r²SCAN+rVV10 predicts that P42/nmc tetragonal ZrO$_{2}$, Gd on 6.25% of cation sites, compensating O vacancies on 1.56% of O sites (on a (001) polar-phase template at 0% epitaxial strain, in its own energetically favored orientation, one Zr$_{30}$Gd$_{2}$O$_{63}$ quasirandom configuration) has a mean Z* of Gd of 4.06 e, a mean Z* of Zr of 5.40 e and a mean Z* of O of -2.70 e.

r²SCAN+rVV10 predicts that P42/nmc tetragonal HfO$_{2}$, Gd on 6.25% of cation sites, compensating O vacancies on 1.56% of O sites (on a (001) polar-phase template at +3% epitaxial strain, in its own energetically favored orientation, one Hf$_{30}$Gd$_{2}$O$_{63}$ quasirandom configuration) (remark: the tetragonal cell is distorted, and is tetragonal only on average) has a mean Z* of Gd of 3.98 e, a mean Z* of Hf of 5.12 e and a mean Z* of O of -2.56 e.

r²SCAN+rVV10 gives monoclinic (P21/c) Hf0.5Zr0.5O2 with Gd on 6.25% of the cation sites and compensating vacancies on 1.56% of the O sites (clamped to the polar phase's (111) plane at +3% biaxial strain, in its own lowest orientation, one quasi-random Hf15Zr15Gd2O63 cell) a mean Z* of Gd of 3.96 e, a mean Z* of Hf of 5.16 e, a mean Z* of Zr of 5.24 e and a mean Z* of O of -2.60 e.